| Compound | System | Theory | Remark | Binding energy Eb of the arsenic 3d5/2 level with respect to the vacuum level of the surface without adsorbates (calibrated to one measured line) [eV] |
|---|---|---|---|---|
| bare In0.5Ga0.5As(110) | surface As atom (bonded to Ga and In, and to O of the adsorbate; 1.1 Å above the adsorbate-free surface's top heavy atom) beside intact adsorbed O2, coverage 0.69 per nm² | r²SCAN ΔSCF on r²SCAN+rVV10 geometries | its lab check passed, but had no case like this; the alloy is an ordered stand-in; its calibration, in a metal, may not carry over; a bond of the surface opens | 46.25 |